| compound | symmetry | case | method | remark | result |
|---|---|---|---|---|---|
| InGaZnO4 | P2/m | N on O's site next to a vacancy of O, Ga and Zn ordered in rows, charge 0, spin 1/2, on the O site with 2 Ga and 2 Zn at a mean 1.99 Å and the O site with 2 Ga and 2 Zn at a mean 2.03 Å, about C1 symmetry, nucleus: In with 6 O at 2.14 to 2.22 Å, 3.6 Å from the atom with the most spin | DD-PBE0 on HSE06 geometries | this charge is never the stable one; the sign means little, as η is near 1 | ¹¹⁵In nuclear quadrupole coupling constant 152 MHz |
| bixbyite indium sesquioxide | Ia-3 | Cu-for-In substitution, charge -1, spin 1/2, on the In site with 6 O at a mean 2.19 Å, about C2 symmetry, nucleus: In with 6 O at 2.15 to 2.23 Å, 3.29 Å from the atom with the most spin, mean of 2 alike | HSE06 | - | ¹¹⁵In nuclear quadrupole coupling constant 96.6 MHz; η 0.88; spin density integrated over the atom's Voronoi cell -0.001 electrons; s contribution to the site's PAW-sphere spin magnetisation -0.001 electrons |